First-principles data

formula & system & functional & remark & quadrupole coupling C_Q of ¹⁷O [MHz] & field-gradient asymmetry η \\
\hline
InGaZnO4 in a low-density amorphous state at 5.24 g/cm³ & O atom (bonded to 1 In, 1 Ga and 1 Zn; 3.26 Å from the defect) at an O vacancy (charge +2; the missing O was bonded to 1 In, 1 Ga and 1 Zn; nearest metals Ga at 2.1 Å, In at 2.4 Å, Zn at 2.4 Å, Zn at 2.8 Å and In at 3.2 Å) & DFT-r2SCAN & such values missed their lab check; a learned potential made the glass & 2.96 & 0.89 \\